Calculated properties

crystal & symmetry & case & functional & remark & result \\
\hline
Au self-diffusion in the plane of the Σ9 (221)[1-10] symmetric tilt GB of fcc Au & - & - & DFT-PBEsol & the same calculation in r2SCAN missed its lab check & formation energy of the Au vacancy 0.55 eV; formation energy of the Au self-interstitial 0.91 eV \\
diamond-cubic Ge & - & B interstitial, charge state +1, free-carrier scattering neglected, defect concentration 1 × 10²⁰ cm⁻³ & r2SCAN + T-matrix and Boltzmann transport & this method missed its lab check on dopants that give free carriers & reduction of the lattice thermal conductivity at 300 K 31 %; added thermal resistivity at 300 K 7.6 m K/kW \\
OH-terminated amorphous Al2O3 (7.2 OH nm⁻²) & - & HfCl4 adsorbed, cell footprint 1.11 nm² & transition-state theory on optB88-vdW//r2SCAN+rVV10 & not checked against measurements; includes a surface proton's move; one patch of a glass that a learned potential made; the slab has a lower form & Arrhenius activation energy of molecular desorption (250 °C) 2.22 eV; log10 of the rate constant of molecular desorption in s⁻¹ (150 °C) -8.2; log10 of the rate constant of molecular desorption in s⁻¹ (250 °C) -3.1; log10 of the rate constant of molecular desorption in s⁻¹ (350 °C) 0.3; log10 of the rate constant of molecular desorption in s⁻¹ (450 °C) 2.8 \\
gas-phase dissociative electron attachment e⁻ + GaCl2(NEt2) → GaCl(NEt2) + Cl⁻ & - & - & ωB97M-V//ωB97X-D3(BJ) & not checked against measurements & thermochemical threshold energy at 0 K 0.77 eV \\
Gd-doped zinc-blende AlN (16.7% of cations replaced) & - & zero stress, one Al40Gd8N48 special quasirandom structure (SQS) & r2SCAN+rVV10 & not checked against measurements & energy relative to the wurtzite phase 73.8 meV per formula unit \\
the reaction CH3OH* → CH3* + OH* on Co(0001) & - & - & harmonic transition-state theory on RPBE//rev-vdW-DF2 & the path may rise further; a lower path, on which other bonds change too, may exist; only an estimate, as no saddle converged & log10 of the forward rate constant in s⁻¹ (200 °C) -0.6; log10 of the forward rate constant in s⁻¹ (300 °C) 1.5; log10 of the forward rate constant in s⁻¹ (400 °C) 3.0; log10 of the backward rate constant in s⁻¹ (300 °C, per site at unit coverages) -3.1; log10 of the reaction probability per collision from the gas (300 °C) -14.8 \\
H-terminated Si(111) (one H per surface Si atom) & - & etch step (*Si)GeH2Cl + HF(g) → *SiH + GeH2ClF(g) (HF breaking the last Ge-Si back bond), computational cell spanning 1.15 nm² in the surface plane & rev-vdW-DF2//r2SCAN+rVV10 & r2SCAN+rVV10 missed its lab check on barriers & activation barrier (from the adsorbed state) 1.94 eV; transition-state energy (relative to the separated reactants) 1.65 eV; reverse barrier (from the adsorbed products) 1.80 eV \\
CHCHCCHO(a) → CHCHCCO(a) + H(a) on the Ir(111) facet & - & - & harmonic transition-state theory on rev-vdW-DF2 & this method missed its lab check on barriers & log10 of the forward rate constant in s⁻¹ (200 °C) 7.8; log10 of the forward rate constant in s⁻¹ (300 °C) 8.9; log10 of the forward rate constant in s⁻¹ (400 °C) 9.7; log10 of the backward rate constant in s⁻¹ (300 °C, per site at unit coverages) 6.5 \\
reaction NbCp(CO)3* → Nb(CO)3* + (Cp)* on Si-terminated NbSi2(10-12) & - & - & RPBE//rev-vdW-DF2 & the surface itself rearranges; the saddle has no imaginary mode on a rigid slab; the barrier may be too low, as DFT didn't follow the whole path; the barrier may be far too high, as the path may not begin at the reactant's lowest pose; DFT didn't follow the whole path & activation barrier from the adsorbed reactant 1.90 eV \\
S-doped InP (F-43m, 6.1×10²⁰ cm⁻³, 3.12% of P sites substituted) & - & neutral dopants in a periodic supercell, lattice constants fixed at the undoped r2SCAN+rVV10 values, without SOC & DFT-r2SCAN & not checked against measurements; the Fermi level is uncertain; the sampled k-points may miss some valleys & Fermi level above the conduction band edge 0.963 eV \\
gas-phase dissociation MoCl4(OtBu) → MoCl3(OtBu) + Cl & - & - & PBE0-D3(BJ)//ωB97X-D3(BJ) & not checked against measurements & bond dissociation energy at 0 K 2.41 eV \\
clean TiN(100) surface & - & tetrakis(dimethylamido)molybdenum adsorbed on a full inhibitor layer of aniline (bound by aniline → C6H6N* + ½ H2; 4.5 per nm²), less one molecule per cell,, 1.78 nm² periodic slab, gas held at 10 Pa & transition-state theory on r2SCAN+rVV10 & not checked against measurements; with estimated vibrations & log10 of the equilibrium fractional coverage by the intact molecule, ignoring reactions (250 °C) -8.2 \\
polar orthorhombic (Pca21) ZrO2 with Sc on 6.25% of the cation sites and compensating vacancies on 1.56% of the O sites & - & (001) film at -3% biaxial strain, one quasi-random Zr30Sc2O63 cell, single domain, axis 1 the long one and 3 along the polarization as counted from fluorite & r2SCAN+rVV10 & not checked against measurements; functionals disagree widely & piezoelectric constant d33,f of a clamped film (along its normal) -0.85 pm/V \\
GeCl2Br⁻ formation by electron attachment to gas-phase GeCl3Br with loss of a neutral chlorine atom & - & - & CCSD(T)//ωB97X-D3(BJ) & not checked against measurements & thermochemical threshold energy at 0 K -0.07 eV \\
reaction W(CH3NCH2)(N(CH3)2)* → W(N(CH3)2)* + CH3NCH2* on W(110) & - & - & harmonic transition-state theory on optB88-vdW//rev-vdW-DF2 & the same calculation in rev-vdW-DF2 missed its lab check on barriers & log10 of the forward rate constant in s⁻¹ (200 °C) 1.3; log10 of the forward rate constant in s⁻¹ (300 °C) 3.4; log10 of the forward rate constant in s⁻¹ (400 °C) 4.9; log10 of the backward rate constant in s⁻¹ (300 °C, per site at unit coverages) 8.3 \\
aqueous cleavage of the Si-F bond of Si(OH)3-F by water (helped by NH4⁺) & - & 3 additional explicit H₂O, etchant at 1 mol L⁻¹, alternative pathway (associative) rather than the lowest found & ωB97M-V/SMD//B3LYP-D4 & this method missed its lab check & Gibbs energy barrier at 25 °C (largest rise from the reactants or any minimum reached first) 85.3 kJ/mol \\
aqueous [Ba(C2H4NO2)(H2O)8]⁺ & - & distorted tricapped trigonal prismatic, singlet, ligand bound by 1 carboxyl O; ligand, in any protonation state: glycinate & B3LYP-D4/C-PCM with no outer waters & - & bond length from Ba to the ligand's carboxyl O 2.802 Å; shortest bond length from Ba to water 2.807 Å; longest bond length from Ba to water 2.941 Å \\
low-density a-InGaZnO4 model with ρ = 5.24 g·cm⁻³ & - & In atom (bonded to 5 O; to 6 O without the defect; 2.31 Å from the defect) at an O vacancy (charge +2; the missing O was bonded to 2 In, 1 Ga and 1 Zn; nearest metals Zn at 1.9 Å, Ga at 2.0 Å, In at 2.3 Å, In at 3.1 Å and In at 3.6 Å) & LAK on r2SCAN geometries & such values missed their lab check, which had only other elements; a learned potential made the glass; includes a lasting rearrangement of the glass & quadrupole coupling C_Q of ¹¹⁵In 283 MHz \\
Rh & Fm-3m & free-standing (111) slab, 1.1 nm thick,, 5 monolayers, 300 K, transport along [10-1] & PBEsol on rescaled r2SCAN geometries & not checked against measurements; functionals differ widely on its moments & ballistic conductance per width (Fermi level shifted by -0.2 eV) 27.8 G₀/nm; ballistic conductance per width (Fermi level shifted by -0.1 eV) 27.0 G₀/nm; ballistic conductance per width (Fermi level shifted by +0.1 eV) 25.8 G₀/nm; ballistic conductance per width (Fermi level shifted by +0.2 eV) 25.5 G₀/nm \\
MoBr4 + SiH4 → MoH(SiH3)Br4 (gas phase, oxidative addition) & - & - & ωB97M-V//ωB97X-D3(BJ) & this method missed its lab check on transition metals' reaction enthalpies; a species has a lower, rearranged form & reaction enthalpy at 298 K 131.1 kJ/mol; Gibbs energy of reaction at 100 °C and 1 bar 182.2 kJ/mol; Gibbs energy of reaction at 200 °C and 1 bar 195.7 kJ/mol; Gibbs energy of reaction at 300 °C and 1 bar 208.8 kJ/mol; Gibbs energy of reaction at 400 °C and 1 bar 221.8 kJ/mol \\
splitting of AlH3(N(CH3)3)* into AlH3* and N(CH3)3* on the Al/Rh termination of RhAl(110) & - & - & RPBE//rev-vdW-DF2 & this method puts whole depositions too far uphill & reaction energy (each species adsorbed separately) 0.46 eV \\
gaseous Nb(OMe)2⁻ & - & triplet, anion of: dimethoxoniobium & ωB97X-D3(BJ) & - & Hirshfeld charge on the Nb atom -0.23 e; Hirshfeld charge on each methoxo ligand -0.39 e; Hirshfeld spin population on the Nb atom 2.02; Hirshfeld spin population on each methoxo ligand -0.01 \\
reaction Ru(C6H6)(chd)* → Ru(chd)* + C6H6* on Ru(0001) precovered with 7.5 H per nm² & - & 1.59 nm² cell, chd: 1,3-cyclohexadiene & harmonic transition-state theory on optB88-vdW//rev-vdW-DF2 & the same calculation in rev-vdW-DF2 missed its lab check on clean surfaces' barriers; the path may rise further; any barrier to entering the layer is left out; only an estimate, as no saddle converged; may be too fast, as any rise to the separated fragments isn't counted & log10 of the reaction probability per collision from the gas (300 °C, if the layer doesn't block it) -0.1 \\
clean Si(001)-(2×1) whose top two atomic layers are Ge & - & neutral Sb atom on Si's site, cell cross-section 2.36 nm² parallel to the surface & rev-vdW-DF2//r2SCAN+rVV10 & r2SCAN+rVV10 missed its lab check; may include the trapping of the dopant's carrier & segregation energy from the ninth atomic layer to the third atomic layer (between the dimer rows) (negative if favourable) -0.40 eV; segregation energy from the ninth atomic layer to the fourth atomic layer (between the dimer rows) (negative if favourable) -0.29 eV; segregation energy from the ninth atomic layer to the fourth atomic layer (under a dimer row) (negative if favourable) -0.19 eV; segregation energy from the ninth atomic layer to the sixth atomic layer (negative if favourable) -0.10 eV \\